Computed values

tetragonal Rb3Ca2Br6F (I4/mmm) by HSE06 → computed band gap 5.41 eV
monoclinic KCoTiSe3 (P2_1/m) by HSE06 → computed band gap 0.83 eV
tetragonal La2IrPdCu (P4/nmm) by r2SCAN → computed band gap 0.00 eV
orthorhombic YbCO3 (Pmmn) by HSE06 → computed band gap 3.29 eV
monoclinic PbTcI6 (C2/m) by r2SCAN+rVV10 → computed band gap 1.04 eV
cubic Pd3Te4 (Fd-3m) by HSE06 → computed band gap 0.00 eV; vs measured: Pd1.5Te2 (alloy): band gap = 0 eV (a metal, no gap)
orthorhombic ZrPtGa2 (Cmcm) by r2SCAN → computed band gap 0.00 eV
Ca2LaNbO6 (Pc) by HSE06 → computed band gap 5.10 eV
trigonal KTlNpCl6 (P-31c) by r2SCAN+rVV10 → computed band gap 1.74 eV
ZnTiAs2O6 (Cm) by r2SCAN → computed band gap 3.13 eV
monoclinic RbK(O2)2 (C2/m) by HSE06 → computed band gap 1.92 eV
triclinic C18H12CrF6 (P-1) by HSE06 → computed band gap 2.69 eV
trigonal CaMgVF6 (P-31c) by HSE06 → computed band gap 3.87 eV
orthorhombic PdGe3Te4 (Imm2) by HSE06 → computed band gap 0.00 eV
orthorhombic ZnMn11O16 (C222) by HSE06 → computed band gap 2.74 eV
tetragonal Na2AgAsSe4 (I-4) by HSE06 → computed band gap 1.41 eV